{"formula": "clean tungsten (110) surface", "case": "methoxo(methyl)bis(methylcyclopentadienyl)hafnium adsorbed on a full inhibitor layer of trimethoxy(propyl)silane (bound by Si(nPr)(OMe)3 → SiC5H13O2* + CH2O* + ½ H2; 2.0 per nm²), 1.48 nm² supercell", "xc": "optB88-vdW//r2SCAN+rVV10", "remark": "not checked against measurements", "ΔE_ads for the molecularly adsorbed state (negative = stable) [eV]": -1.39}
{"formula": "amorphous Al₂O₃ with 7.2 OH per nm², carrying the product of O-H* + MoOCl₄ → O-MoOCl₃* + HCl", "case": "H2 adsorbed, 1.11 nm² supercell", "xc": "r2SCAN+rVV10", "remark": "not checked against measurements; one patch of a glass that a learned potential made; the slab has a lower form", "ΔE_ads for the molecularly adsorbed state (negative = stable) [eV]": -0.13}